Computed values

[r2SCAN meta-GGA] Ta₅Ge₃ (tantalum germanide) (space group I4/mcm, No. 140): calculated density = 14.15 g/cm3, E_hull (compound itself excluded from the hull) = 21 meV atom⁻¹, energy of cohesion = 6.82 eV/atom, DOS at the Fermi level = 0.41 per eV per atom